Computed values

## monoclinic NiN4H6O4 (space group C2/m, #12), at 4 GPa
r2SCAN+rVV10 results
median energy of the optical transitions: 5.940 eV

## ScTiRu6B (space group P42/mmc)
LAK results
density of states within about 0.4 eV of the Fermi level: 1.038 states/eV per atom

## trigonal Ca3Au2Zn2Sb4 (calcium gold zinc antimonide) (space group P-3m1, #164), +2.4% biaxial strain in the (0001) plane
OFR2 results
density of states within about 0.4 eV of the Fermi level: 0.113 states/eV per atom

## tetragonal Ca3AsBrCl2 (space group P4/mmm, #123), on the lattice of Ca3PBrCl2
HSE06 results
calculated band gap: 2.57 eV

## tetragonal ordered In0.5Ga0.5As0.5Sb0.5 (space group P4/mmm, #123), at 0.5 GPa
HSE06 results
volume: 23.3 Å³/atom

## cubic Ni3AuSe (nickel gold selenide) (space group Pm-3m, #221)
WC results
density of states within about 0.2 eV of the Fermi level: 0.548 states/eV per atom
elastic constant C11: 309.5 GPa
elastic constant C12: 38.83 GPa
elastic constant C44: -13.05 GPa

## rhombohedral ZrB2C (space group R-3m, #166), on the lattice of UB2C
r2SCAN results
density of states within about 0.4 eV of the Fermi level: 0.304 states/eV per atom

## orthorhombic La-Co-Sn compound La2CoSn (space group Pnma, #62)
HSE06 results
calculated band gap: 0.00 eV